Calculated properties

Task: estimate the HSE06 result for a nearest-neighbor C_Si–Si_C pair in 4H-CSi (4H polytype, charge +1, spin 1/2, on the hexagonal site of C and the quasi-cubic site of Si, about Cs symmetry, nucleus: Si with 4 C at 1.88 to 1.90 Å, 4.84 Å from the atom with the most spin, mean of 2 alike) (remark: rough, as it's sensitive to the k-mesh; the isotropic part lacks core polarization).
Answer: ²⁹Si HFC Axx (principal value of smallest magnitude) -0.68 MHz, intermediate-magnitude principal value of the ²⁹Si hyperfine tensor 12.2 MHz and largest-magnitude principal component of A(²⁹Si) 12.7 MHz